Calculated properties

PBEsol on r²SCAN geometries run on N3Nb4 (I4/mmm), indium impurity atoms dissolved, rich limits set by the pure elements or spontaneous vacancies, ignoring other compounds (remark: the same calculation in r2SCAN missed its lab check; this route is in doubt) finished: equilibrium activation energy of diffusion by Nb vacancies, from its most stable site (Nb-rich) = 5.41 eV, equilibrium activation energy of diffusion by Nb vacancies, from its most stable site (N-rich) = 3.37 eV
LAK on r²SCAN geometries run on InGaZnO4 (space group R3m) with 6.25% W substitution on the Zn sublattice (7.7×10²⁰ cm⁻³), crystal with Ga and Zn in separate layers, periodic array of neutral dopants, at the undoped r2SCAN lattice, site symmetry 3m, no spin-orbit coupling (remark: not checked against measurements) finished: Fermi level above the conduction band edge (undoped host with as many electrons in jellium) = 1.390 eV
r2SCAN run on Mn at the Σ17 (530)[001] symmetric tilt grain boundary in bcc Mo, substituting for Mo, 3.46 solute atoms per nm² (remark: the functionals differ on the solute's moment) finished: magnetic moment of the Mn solute = 2.81 μB
r²SCAN on HSE06 geometries run on sinoite (disilicon dinitride oxide), nickel incorporated on the silicon sublattice (NiSi), charge +1, spin 5/2, about C1 symmetry, nucleus: N with 2 Si at 1.75 Å and 1 Ni at 1.85 Å, 1.85 Å from the atom with the most spin finished: quadrupole coupling eQVzz/h of ¹⁴N = 2.29 MHz, net spin on the atom (in its Voronoi cell) = 0.699 electrons
r²SCAN-D4/SMD//B3LYP-D4 with no outer waters run on the aqueous conversion of [Ce(C3H6NO2)(H2O)6]²⁺ (distorted dodecahedral, doublet, ligand bound by 2 carboxyl O) to [Ce(C3H6NO2)(H2O)7]²⁺ (capped square antiprismatic, doublet, ligand bound by 2 carboxyl O), balanced by liquid water; ligand, in any protonation state: β-alaninate (remark: not checked against measurements; Ce's f orbital was held fixed, which can move it by several kJ/mol) finished: standard Gibbs energy change at 25 °C = -0.2 kJ/mol
transition-state theory on r²SCAN+rVV10 run on H-saturated Si(100)-2×1 (two H per dimer, one on each Si), reaction Si-H* + AlMe3 → Si-Me* + AlHMe2 (ligand's swap with surface hydrogen), 1.18 nm² cell (remark: not checked against measurements) finished: log10 of the rate of crossing the barrier in s⁻¹ (from the gas at 1 Torr, per free site, 100 °C) = -7.0, log10 of the rate of crossing the barrier in s⁻¹ (from the gas at 1 Torr, per free site, 200 °C) = -5.6, log10 of the rate of crossing the barrier in s⁻¹ (from the gas at 1 Torr, per free site, 300 °C) = -4.6, log10 of the rate of crossing the barrier in s⁻¹ (from the gas at 1 Torr, per free site, 400 °C) = -4.0, log10 of the rate constant of crossing the barrier in s⁻¹ (from the adsorbed state, 100 °C) = -0.9, log10 of the rate constant of crossing the barrier in s⁻¹ (from the adsorbed state, 200 °C) = 1.8
HSE06 run on 4H-SiC (P63mc), Sc on Si's site next to vanadium (V, which isn't a vacancy) on Si's site, in its lowest form at each charge (remark: its two charges lie on unlike sites or axes; not checked against measurements) finished: transition level above the valence band top at a hydrostatic volume change of -1.5% (+1/0) = 0.064 eV, transition level above the valence band top at a hydrostatic volume change of +1.5% (+1/0) = 0.043 eV, transition level above the valence band top at -2% biaxial strain in the (001) plane (+1/0) = 0.049 eV, transition level above the valence band top at -1% strain under uniaxial stress along [100] in the most favourable orientation (+1/0) = 0.002 eV, transition level above the valence band top at +1% strain under uniaxial stress along [100] in the most favourable orientation (+1/0) = 0.017 eV
HSE06 run on interstitial H near the interface of nitrided SiO2 on 4H-SiC(11-20), 2.3 Å into the amorphous SiO2 from interface 1, bonded to 1 N at charge +1, bonded to 1 Si at charge -1 (remark: one site in one model; its depth differs with its charge; this method missed its lab check) finished: effective correlation energy U (charge 0) = -2.46 eV
rev-vdW-DF2 run on Nb substituting for one Si atom at a depth of 4.1 Å in Si-terminated NbSi2(10-12) (remark: this method missed its lab check on pure metals) finished: substitution energy (Nb taken from solid Nb, Si returned to solid Si) = 1.85 eV
ωB97M-V/C-PCM//B3LYP-D4 run on the aqueous cleavage of the Si-O bond of Si(OSiH3)(OH)F-OSiH3 (a cluster model of SiO2) by two HF, 3 further explicit waters, etchant at 1 mol/L, its parts already together, associative path (remark: this method missed its lab check) finished: Gibbs energy of the reactant complex relative to the separated reactants (25 °C) = 28.7 kJ/mol, Gibbs energy of the first transition state relative to the separated reactants (Si-F forms, 25 °C) = 61.4 kJ/mol, Gibbs energy of the first intermediate relative to the separated reactants (adduct, 25 °C) = 41.8 kJ/mol, Gibbs energy of the second transition state relative to the separated reactants (3 H transfers, 25 °C) = 47.9 kJ/mol, Gibbs energy of the second intermediate relative to the separated reactants (adduct, 25 °C) = 38.8 kJ/mol, Gibbs energy of the third transition state relative to the separated reactants (Si-O breaks, 25 °C) = 43.5 kJ/mol
CCSD(T) with measured sublimation enthalpies and rev-vdW-DF2's formation energy of the solid run on overall reaction MoI4(g) + 12 SiHCl3(g) = MoSi2(s) + 6 SiCl4(g) + 4 SiCl3I(g) + 6 H2(g) finished: reaction enthalpy at 298 K = -3.83 eV
HSE06 run on ordered AlSb0.5As0.5 (P-4m2), phosphorus incorporated on the antimony sublattice (PSb), an ordered alloy finished: only stable charge = 0.00 e
HSE06 on r²SCAN geometries run on interstitial In in amorphous CaMgSi2O6, charge +3, Fermi level at mid-gap, mean over cells' lowest sites (remark: not checked against measurements; a learned potential made the glass) finished: solution energy (against a free In atom) = -1.37 eV
r2SCAN run on a CuInP2S6-type monolayer of AgGaP2S6, relaxed from a polar start (remark: the same calculation in r2SCAN+rVV10 missed its lab check; it has no polar well) finished: height of the mobile cation above the layer's middle = 0.001 Å
LAK on r²SCAN geometries run on amorphous In-Ga-Zn oxide (In:Ga:Zn = 2:1:2), In atom (bonded to 5 O; 2.68 Å from the defect) at interstitial H (charge +1; as a hydroxyl; nearest metals Zn at 2.3 Å, Ga at 2.5 Å, Zn at 2.5 Å, In at 2.7 Å and Ga at 2.9 Å) (remark: such values missed their lab check, which had only other elements; a learned potential made the glass) finished: quadrupole coupling C_Q of ¹¹⁵In = -156 MHz
PBEsol on rescaled r²SCAN geometries run on Al3Ti (I4/mmm), free-standing 0.94 nm diameter [110] nanowire, D022 structure, 24 atoms per repeat, as Al18Ti6, 300 K, current along the wire (remark: not checked against measurements) finished: ballistic conductance = 3.59 G₀, ballistic conductance per cross-sectional area = 0.402 ×10¹⁵ S/m², ratio to the bulk's ballistic conductance per area = 0.821, ratio to the bulk's conductivity (at the same constant relaxation time) = 0.403, share of the ballistic conductance in the majority spin channel = 47 %
ωB97M-V/SMD//B3LYP-D4 run on the aqueous cleavage of the Al-P bond of AlCl2(H2O)-PH2 (a cluster model of AlP) by H3PO4, 3 further explicit waters, etchant at 1 mol/L, a path on which the metal first binds the new group (remark: this method missed its lab check; no saddle was found, so a constrained structure stands in for it; includes the metal's uptake of water; the metal may hold too few waters) finished: electronic energy of the fourth transition state relative to the separated reactants (Al-P breaks) = -158.8 kJ/mol
HSE06 on r²SCAN geometries run on amorphous mixed oxide of indium, gallium and zinc in the atomic proportions 3:2:1, O atom (bonded to 1 In, 1 Ga and 2 Zn; 3.35 Å from the defect) at interstitial H (charge -1; as H on metal; nearest metals Zn at 1.7 Å, In at 2.0 Å, Ga at 3.0 Å, In at 3.3 Å and Zn at 3.4 Å) (remark: such values missed their lab check; a learned potential made the glass; usually not the lowest form at this charge; includes a lasting rearrangement of the glass) finished: quadrupole coupling C_Q of ¹⁷O = -1.93 MHz
HSE06 run on unbroken Si-N bond near the Si3N4-on-Si(001) interface, 1.8 Å into the amorphous Si3N4 from interface 1, total charge 0, reaction: among the atoms of Si-N + H2O, a step that breaks Si-N and O-H and forms Si-O and N-H (remark: one path at one site in one model; a more direct path may be much lower; more than one step, with one saddle converged; not checked against measurements) finished: forward barrier = 1.28 eV, reverse barrier = 1.52 eV
r2SCAN run on amorphous In-Ga-Zn oxide (In:Ga:Zn = 1:3:2), O atom (bonded to 3 Ga; 3.68 Å from the defect) at an O vacancy with one H 3.9 Å away (charge -1; as H on metal; the missing O was bonded to 2 Ga and 1 Zn; the metals nearest to the vacant site are Zn at 1.2 Å, Ga at 1.8 Å, Ga at 2.2 Å, Zn at 3.1 Å and Zn at 3.6 Å) (remark: not checked against measurements; a learned potential made the glass; metals trap two of the electrons, and in HSE06 such forms are almost never as stable as charge +1; includes a lasting rearrangement of the glass; without the cell's charged background, about 0.2 eV higher per unit of positive charge; with the core hole its sign may differ) finished: initial-state O 1s binding-energy shift (relative to its element's mean in the defect-free film) = 0.13 eV, initial-state O 1s binding-energy shift (relative to the same atom without the defect) = 0.19 eV
harmonic transition-state theory on rev-vdW-DF2 run on dissociation of adsorbed Hf(NH3)Br3 into adsorbed Hf(NH2)Br3 and H on the Hf/N-terminated HfN(100) surface (remark: this method missed its lab check on barriers; the barrier may be too low, as DFT didn't follow the whole path) finished: log10 of the forward rate constant in s⁻¹ (200 °C) = 10.6, log10 of the forward rate constant in s⁻¹ (300 °C) = 10.9, log10 of the forward rate constant in s⁻¹ (400 °C) = 11.1, log10 of the backward rate constant in s⁻¹ (300 °C, per site at unit coverages) = -4.3
rev-vdW-DF2 run on OH-terminated α-cristobalite SiO2(101) with 4.9 single Si-OH groups per nm², band of the Si-O stretch of O bonded to Ru and Si (mixed with the Si-O stretch of OH bonded to Si; one mode per cell) at the reacting site after the step O-Ru(C5H5)* + HCOOH → O-Ru(O2CH)* + CpH (earlier: RuCp2 binds at O-H and loses Cp as CpH), 1.6 nm² cell (remark: not checked against measurements; the product may have lower forms) finished: infrared intensity (per cell, field normal to the surface) = 400 km/mol
rev-vdW-DF2 run on clean GaN(10-10) surface, ordered monolayer of the amine C18H39N (R-NH2 → RNH2*, R = octadecyl), 3.04 molecules per nm², 1 per cell (remark: this kind of calculation missed its lab check; protons moved, so the layer isn't quite the equation's product) finished: monolayer thickness (from the uncoated surface's top atom to the molecules', not counting H) = 13.9 Å
rev-vdW-DF2 run on 6-atom Ru cluster on hydroxylated monoclinic HfO2(-111), with 2.3 terminal OH and 2.3 bridging OH per nm², unreacted with the surface (remark: the same calculation in r2SCAN+rVV10 missed its lab check; rests on an intact structure that is metastable against reacting with the surface; the flat form may be barely stable, or a saddle; the flat form isn't level) finished: energy of the heaped or upright form less the flat-lying form = -3.58 eV